Q: What does r2SCAN + Landauer transport give for carbon at a Σ3 (110) twist grain boundary in body-centered cubic molybdenum (solute in interstitial positions, 2.37 per nm² of boundary area) (remark: this method missed its lab check on pure metals' clean boundaries; may not be converged)?
A: The impurity-induced excess boundary resistance (resistance × area) is 0.111 fΩ m², the areal resistance is 0.871 fΩ m², the mean electron reflectivity is 50.2 % and the Landauer conductance divided by cross-sectional area is 0.5762 ×10¹⁵ S/m².

Task: estimate the r2SCAN + Landauer transport result for O segregated to the Σ11 (113)[1-10] symmetric tilt GB in face-centred cubic Cu (solute in interstitial positions, 1.18 per nm² of boundary area) (remark: this method missed its lab check on pure metals' clean boundaries; may not be converged).
Answer: impurity-induced excess boundary resistance (resistance × area) 0.109 fΩ m², areal resistance 0.174 fΩ m², mean electron reflectivity 16.5 % and Landauer conductance divided by cross-sectional area 0.9471 ×10¹⁵ S/m²

Q: What does LAK + Landauer transport give for interstitial O at the asymmetric 70° grain boundary (10 -6 -4 1)/(8 -6 -2 -9) in hcp Ru (site ranked 115 of 137 from the most stable by a learned potential, 0.99 solute atoms per nm²) (remark: the same calculation in r2SCAN missed its lab check on pure metals' clean boundaries)?
A: The impurity-induced excess boundary resistance (resistance × area) is 0.071 fΩ m², the areal resistance is 0.836 fΩ m², the ⟨R⟩ for electrons impinging from the (10 -6 -4 1) grain is 54.1 %, the ⟨R⟩ for electrons impinging from the (8 -6 -2 -9) grain is 59.6 % and the Landauer conductance divided by cross-sectional area is 0.6809 ×10¹⁵ S/m².

Task: estimate the r2SCAN + Landauer transport result for C at the asymmetric 52.2° grain boundary (3 -4 0)/(2 -11 10) (Σ75) in fcc Rh (lowest-energy configuration found, 5.54 solute atoms/nm²) (remark: this method missed its lab check on pure metals' clean boundaries; the solute changed the boundary's structure; a lower structure may exist).
Answer: impurity-induced excess boundary resistance (resistance × area) 0.099 fΩ m², areal resistance 0.513 fΩ m², ⟨R⟩ for electrons impinging from the (3 -4 0) grain 54.6 %, ⟨R⟩ for electrons impinging from the (2 -11 10) grain 54.2 % and Landauer conductance divided by cross-sectional area 1.061 ×10¹⁵ S/m²

Task: estimate the LAK + Landauer transport result for Ag segregated to the Σ11 (113)[1-10] symmetric tilt GB in face-centred cubic Ir (sitting substitutionally on Ir positions, solute excess counted as 1.17 solute atoms per nm²) (remark: the same calculation in r2SCAN missed its lab check on pure metals' clean boundaries; may not be converged).
Answer: impurity-induced excess boundary resistance (resistance × area) 0.071 fΩ m², areal resistance 0.370 fΩ m², mean electron reflectivity 42.5 % and Landauer conductance divided by cross-sectional area 1.151 ×10¹⁵ S/m²

Q: What does LAK + Landauer transport give for P substituting for Al at the Σ11 (113)[1-10] symmetric tilt grain boundary in L12 Al3Sc (solute coverage 1.81 atoms/nm²) (remark: the same calculation in r2SCAN missed its lab check on pure metals' clean boundaries; may not be converged)?
A: The impurity-induced excess boundary resistance (resistance × area) is -0.050 fΩ m², the areal resistance is 1.73 fΩ m², the mean electron reflectivity is 49.7 % and the Landauer conductance divided by cross-sectional area is 0.2873 ×10¹⁵ S/m².

Q: What does r2SCAN + Landauer transport give for Ti substituting for Si at the (131) twin boundary in C54 TiSi2 (1.37 solute atoms per nm², with a the shortest axis and c the longest) (remark: this method missed its lab check on pure metals' clean boundaries; may not be converged)?
A: The impurity-induced excess boundary resistance (resistance × area) is -0.050 fΩ m², the areal resistance is 1.89 fΩ m², the mean electron reflectivity is 54.1 % and the Landauer conductance divided by cross-sectional area is 0.2862 ×10¹⁵ S/m².

Task: estimate the PBEsol + Landauer transport result for Sn_Ni substitution at the Σ3 (112)[1-10] STGB in CsCl-type NiAl (solute coverage 2.49 atoms/nm²) (remark: the same calculation in r2SCAN missed its lab check on pure metals' clean boundaries; the solute changed the boundary's structure; may not be converged).
Answer: impurity-induced excess boundary resistance (resistance × area) 0.136 fΩ m², areal resistance 0.417 fΩ m², mean electron reflectivity 30.4 % and Landauer conductance divided by cross-sectional area 0.7304 ×10¹⁵ S/m²